[r²SCAN] Sc3ZnAl2(110) slab [P4/mmm, tetragonal], 9.3 Å thick: surface energy = 1.40 J m⁻²
[r²SCAN] Pd3CuIn2 [P4/mmm], (110) surface, 6.9 Å film: surface energy = 0.95 J m⁻²
[r²SCAN] Ag2ZnSiO4(100) slab [I-4, tetragonal], 4.9 Å thick: surface energy = 0.77 J m⁻²
[PBEsol] MgAu4CuAl2(10-10) slab [R-3m, rhombohedral], 5.1 Å thick (remark: doubtful: the cells may differ in a second way, such as a distortion that only some of them made, so their differences needn't come from the stated change): surface energy = 0.92 J m⁻²
[LDA] RbCuFCl2(100) slab [I4/mcm, tetragonal], 14.6 Å thick (remark: doubtful: it includes the strain energy of another functional's geometry): surface energy = 0.32 J m⁻²
[HSE06] CoPt2Ni2Si4 [P3m1], (11-20) surface, 7.8 Å film (remark: doubtful: it includes the strain energy of another functional's geometry): surface energy = 1.61 J m⁻²
[MACE-MPA-0 (machine-learned potential)] Ge2Si2C(010) slab [Cm, monoclinic], 5.4 Å thick: surface energy = 1.00 J m⁻²
[HSE06] Mg2CdSe3(010) slab [Cc, monoclinic], 6.3 Å thick: surface energy = 0.43 J m⁻²
[r2SCAN+D3(BJ)-ATM] AuSnInSe3(010) slab [Cmcm, orthorhombic], 13.9 Å thick: surface energy = 0.35 J m⁻²
[mBEEF] HfCrFeAl(110) slab [F-43m, cubic], 6.5 Å thick (remark: doubtful: it includes the strain energy of another functional's geometry): surface energy = 2.34 J m⁻²
[HISS] Ca2Ni(001) slab [Cmcm, orthorhombic], 4.0 Å thick (remark: doubtful: it includes the strain energy of another functional's geometry): surface energy = 0.62 J m⁻²
[HISS] Y5ScCu4(110) slab [P4/mmm, tetragonal], 7.3 Å thick (remark: doubtful: it includes the strain energy of another functional's geometry): surface energy = 1.15 J m⁻²
[optB88-vdW] Hf4NbZn5 [P4/mmm], (101) surface, 9.8 Å film (remark: doubtful: it includes the strain energy of another functional's geometry): surface energy = 1.91 J m⁻²
[WC] Co3Ag(11-20) slab [P-6m2, hexagonal], 6.4 Å thick (remark: doubtful: it includes the strain energy of another functional's geometry): surface energy = 2.42 J m⁻²
[PBEsol] Pb2CdSTe2(11-20) slab [P-3m1, trigonal], 6.5 Å thick: surface energy = 0.43 J m⁻²
[SevenNet-l3i5 (machine-learned potential)] MgNbCo2(110) slab [P4/mmm, tetragonal], 8.6 Å thick: surface energy = 1.31 J m⁻²